Calculated properties

Co2CuAl (Fm-3m, no. 225), lattice parameters set to Rh2CuAl values / HSE06 (remark: doubtful; without LO-TO splitting) / highest phonon wavenumber at q = 0 (without LO–TO splitting): 294 1/cm
MnPd2PtO6 (Cmmm, no. 65), biaxially strained by -0.75% in the (001) plane / r2SCAN / lowest zone-center optical phonon frequency (negative if imaginary): 129.8 1/cm
Sb2S2Se (R-3m, no. 166) / HSE06+D3 / lowest zone-center optical phonon frequency (negative if imaginary): 54.63 1/cm
Sr4N2HBr (R-3m, no. 166) / PBEsol / calculated minimum vertical band gap: 1.896 eV